Computed values

Within DFT (LDA), Cs2PdCdBr6 (I4/mmm) is found to have an optical transition energy (median) of 3.797 eV. Within mBJ, Cu2SO3 (#14) is found to have an optical transition energy (median) of 7.331 eV.